Compound	Symmetry	System	Functional	Remark	Principal ⁸⁹Y hyperfine value (smallest in size) [MHz]	Principal ⁸⁹Y hyperfine value (middle in size) [MHz]	Principal ⁸⁹Y hyperfine value (largest in size) [MHz]
cubic Y$_{2}$O$_{3}$	Ia$\bar{3}$, cubic	substitutional Zn impurity at the Y site (Zn$_\text{Y}$), charge +2, spin 3/2, on the Y site with 6 O at a mean 2.28 Å, about C3 symmetry, nucleus: Y with 6 O at 2.20 to 2.39 Å, 2.39 Å from the atom with the most spin, mean of 3 alike	HSE06	a lower, rearranged state exists; the ground state is unsure; the isotropic part lacks core polarization	1.51	2.61	2.69
m-ZrO$_{2}$	-	substitutional Y impurity at the Zr site (Y$_\text{Zr}$), charge 0, spin 1/2, about C1 symmetry, nucleus: Y with 7 O at 2.17 to 2.37 Å, part of the defect, 2.37 Å from the atom with the most spin	HSE06	a lower, rearranged state exists; the isotropic part lacks core polarization	3.15	3.25	3.55
sapphire (Al$_{2}$O$_{3}$)	-	substitutional Zn impurity at the Al site neighboring a substitutional Y impurity at the Al site (Zn$_\text{Al}$–Y$_\text{Al}$), charge +2, spin 3/2, about C1 symmetry, nucleus: Y with 8 O at 2.07 to 3.02 Å, part of the defect, 3.04 Å from the atom with the most spin	HSE06	the ground state is unsure; the isotropic part lacks core polarization	-3.52	-4.50	-6.92